Computed values

Crystal, System, Method, Remark, Result
F-terminated Si(100)-(2×1) (one F per dimer atom), "surface F atom (bonded to Si, and to Zr of the adsorbate; level with the adsorbate-free surface's top heavy atom) beside reacted ZrCp(NMe2)3 (split into C9H17FN2Zr (with F from the slab, on F) and C2H6N (on Si)), coverage 0.85 per nm²", PBEsol ΔSCF on r2SCAN+rVV10 geometries, "its lab check passed, but had no case like this; other products may be lower", "core-level F 1s binding energy (from the vacuum level of the adsorbate-free surface, calibrated to one measured line) 691.84 eV"
a-HfO2 on a-InGa3Zn2O8, added F atom (bonded to 2 Hf at 2.13 to 2.19 Å with an angle of 102°; 0.9 Å into the amorphous HfO2 from the interface) at an O vacancy with added 2 F (charge 0; 0.3 Å into the amorphous HfO2 from the interface) in a stack, HSE06 ΔSCF, atoms' shifts narrowly missed their lab check; one small model of the interface, "core-level F 1s binding energy (on a scale that puts the mean O 1s line of the amorphous HfO2 at 531 eV, calibrated to one measured line of each element) 685.44 eV"
fluorinated (-111) face of monoclinic-phase HfO2 carrying 18.3 fluorine atoms per square nanometer, "surface F atom (bonded to 2 Hf; 3.0 Å below the adsorbate-free surface's top heavy atom) beside intact adsorbed ZrCp(NMe2)3, coverage 0.76 per nm²", PBEsol ΔSCF on r2SCAN+rVV10 geometries, "its lab check passed, but had no case like this; the surface is metastable, as it has a lower form; partly dissociated, with a bond stretched by over 18%; a bond of the surface opens", "core-level F 1s binding energy (from the vacuum level of the adsorbate-free surface, calibrated to one measured line) 693.08 eV"
F/AlN(0001) at θ = 0.75 F per surface Al, "surface F atom (bonded to Al; accepting an H bond from O; level with the adsorbate-free surface's top heavy atom) beside intact adsorbed acetic acid, coverage 1.00 per nm²", HSE06 ΔSCF on r2SCAN+rVV10 geometries, "its lab check passed, but had no case like this; the slab has an unscreened polarization field; the slab's own field lowers the top's lines by roughly 0.55 eV against the substrate's; a bond of the surface opens", "core-level F 1s binding energy (from the vacuum level of the adsorbate-free surface, calibrated to one measured line) 691.55 eV"
clean rutile-TiO2(110) slab, "F atom (in C5HF6O2; bonded to C; one of 6 alike) of reacted hexafluoroacetylacetone (enol) (split into C5HF6O2 (on Ti) and H (on O)), coverage 0.87 per nm²", PBEsol ΔSCF on r2SCAN+rVV10 geometries, "its lab check passed, but had no case like this; other products may be lower", "core-level F 1s binding energy (from the vacuum level of the adsorbate-free surface, calibrated to one measured line) 693.57 eV"
"fluorinated wurtzite ZnO(10-10), with 11.9 F per nm²", "surface F atom (bonded to 3 Zn; 1.2 Å below the adsorbate-free surface's top heavy atom) beside reacted ClF3 (split into ClF2 (on O and Zn) and F (on Zn)), coverage 0.75 per nm²", PBEsol ΔSCF on r2SCAN+rVV10 geometries, "its lab check passed, but had no case like this; the surface is metastable, as it has a lower form; other products may be lower", "core-level F 1s binding energy (from the vacuum level of the adsorbate-free surface, calibrated to one measured line) 691.23 eV"